First-principles data

PBEsol predicts that ScInN2 (R-3m) has a lowest optical-branch frequency at the BZ center (negative for an imaginary mode) of 133.2 1/cm and a relative permittivity εr (electronic contribution, averaged over directions) of 9.088.
LDA predicts that W2RuAl5 (P4/mmm) (+3.38% shear deformation between [100] and [001]) has a D(E) averaged from about 0.2 eV below to about 0.2 eV above EF of 0.569 states/eV per atom and a shear stress of 3.489 GPa.
PBE+U predicts that Gd3MnGaS7 (P6_3) has a calculated band gap on the k-point mesh, which may exceed the true gap (0 if below 0.1 eV) of 1.07 eV.
LDA predicts that Mg3Zn2O5 (I4/mmm) (under an applied pressure of 5 GPa) has a volume of 9.0 Å³ per atom.
HSE06 gives Zn2Al2O5 (P6_3/mmc) a calculated minimum direct energy gap of 3.884 eV.
PBE gives Zn4Sb2S (P4/mmm) a volume of 23.5 Å³ per atom.
MACE-MPA-0 (machine-learned potential) predicts that IrNiCu (P3m1) has an elastic tensor component C44 of 78.00 GPa, a Poisson's ratio (Hill) of 0.310, a speed of sound (longitudinal, polycrystalline) of 5.050 km/s, a transverse acoustic velocity vT in polycrystalline form of 2.648 km/s and a Debye temperature ΘD from the average sound velocity of 378.1 K.
PET-OMAD-S (machine-learned potential) predicts that Li3PS2Se2 (P-42_1m) (ordering with Cmm2 symmetry, 29% of pairs unlike) (remark: doubtful: the cells may differ in a second way, such as a distortion that only some of them made, so their differences needn't come from the stated change) has a volume of 20.6 Å³ per atom.